cubic Mo7Si in Pm-3 (spin-orbit: if heavy) was studied in anisotropic Eliashberg theory in r2SCAN, where its T_c (anisotropic Eliashberg, r2SCAN, any SOC correction included) equals 7.1 K.

Within anisotropic Eliashberg theory in r2SCAN, rhombohedral Ba4O3 in R-3m is found to have a T_c (anisotropic Eliashberg, r2SCAN, any SOC correction included) of 0.2 K.

Within anisotropic Eliashberg theory in r2SCAN, rhombohedral Mo2TcC in R-3m (spin-orbit: if heavy) is found to have a T_c (anisotropic Eliashberg, r2SCAN, any SOC correction included) of 16.0 K.

hexagonal ZrNb2 in P63/mmc was studied in anisotropic Eliashberg theory in r2SCAN, where its T_c (anisotropic Eliashberg, r2SCAN, any SOC correction included) equals 7.9 K.

Within anisotropic Eliashberg theory in r2SCAN, hexagonal pentatitanium trisilicide in P63/mcm (spin-orbit: if heavy) is found to have a T_c (anisotropic Eliashberg, r2SCAN, any SOC correction included) of 0.0 K.

Within anisotropic Eliashberg theory in r2SCAN, rhombohedral La3Pd4 in R-3 (spin-orbit: if heavy) is found to have a T_c (anisotropic Eliashberg, r2SCAN, any SOC correction included) of 0.6 K.

antifluorite diberyllium boride (spin-orbit: if heavy) was studied in anisotropic Eliashberg theory in r2SCAN, where its T_c (anisotropic Eliashberg, r2SCAN, any SOC correction included) equals 9.0 K.

Within anisotropic Eliashberg theory in r2SCAN, orthorhombic Pd6PH2 in P2221 is found to have a T_c (anisotropic Eliashberg, r2SCAN, any SOC correction included) of 0.1 K.

Within anisotropic Eliashberg theory in r2SCAN, β-SrSi2 in I41/amd (spin-orbit: if heavy) is found to have a T_c (anisotropic Eliashberg, r2SCAN, any SOC correction included) of 0.4 K.

Within anisotropic Eliashberg theory in r2SCAN, tetragonal Zr5N4 in I4/m (spin-orbit: if heavy) is found to have a T_c (anisotropic Eliashberg, r2SCAN, any SOC correction included) of 13.3 K.

Within anisotropic Eliashberg theory in r2SCAN, LaPdSi3 in I4mm (spin-orbit: if heavy) is found to have a T_c (anisotropic Eliashberg, r2SCAN, any SOC correction included) of 0.6 K.

orthorhombic RbTcN2 in Cmce (spin-orbit: if heavy) was studied in anisotropic Eliashberg theory in r2SCAN, where its T_c (anisotropic Eliashberg, r2SCAN, any SOC correction included) equals 0.0 K.

monoclinic Sc2Tc2C3 in C2/m (spin-orbit: if heavy) was studied in anisotropic Eliashberg theory in r2SCAN, where its T_c (anisotropic Eliashberg, r2SCAN, any SOC correction included) equals 1.6 K.

Within anisotropic Eliashberg theory in r2SCAN, hexagonal CaC6 in P63/mmc (spin-orbit: if heavy) is found to have a T_c (anisotropic Eliashberg, r2SCAN, any SOC correction included) of 15.5 K.

InTi3N2 in P63/mmc (spin-orbit: if heavy) was studied in anisotropic Eliashberg theory in r2SCAN, where its T_c (anisotropic Eliashberg, r2SCAN, any SOC correction included) equals 8.2 K.

orthorhombic ScZr2 in Cmcm (spin-orbit: if heavy) was studied in anisotropic Eliashberg theory in r2SCAN, where its T_c (anisotropic Eliashberg, r2SCAN, any SOC correction included) equals 6.9 K.

Within anisotropic Eliashberg theory in r2SCAN, orthorhombic MgNbCoB6 in Pmma (spin-orbit: if heavy) is found to have a T_c (anisotropic Eliashberg, r2SCAN, any SOC correction included) of 0.5 K.

trigonal Ti2NbC2N in P-3m1 (spin-orbit: if heavy) was studied in anisotropic Eliashberg theory in r2SCAN, where its T_c (anisotropic Eliashberg, r2SCAN, any SOC correction included) equals 6.1 K.

Within anisotropic Eliashberg theory in r2SCAN, rhombohedral ScZrMoTc3 in R3m (spin-orbit: if heavy) is found to have a T_c (anisotropic Eliashberg, r2SCAN, any SOC correction included) of 8.8 K.

tetragonal VMo7 in P4/mmm was studied in anisotropic Eliashberg theory in r2SCAN, where its T_c (anisotropic Eliashberg, r2SCAN, any SOC correction included) equals 0.1 K.

Within anisotropic Eliashberg theory in r2SCAN, tetragonal La5AsS4 in I4/mmm is found to have a T_c (anisotropic Eliashberg, r2SCAN, any SOC correction included) of 0.1 K.

tetragonal Cu5AgBe4 in P4/m (spin-orbit: if heavy) was studied in anisotropic Eliashberg theory in r2SCAN, where its T_c (anisotropic Eliashberg, r2SCAN, any SOC correction included) equals 0.2 K.

hcp elemental ruthenium in P63/mmc was studied in anisotropic Eliashberg theory in r2SCAN, where its T_c (anisotropic Eliashberg, r2SCAN, any SOC correction included) equals 1.5 K.

trigonal Sc2TiC3 in P-3m1 (spin-orbit: if heavy) was studied in anisotropic Eliashberg theory in r2SCAN, where its T_c (anisotropic Eliashberg, r2SCAN, any SOC correction included) equals 4.7 K.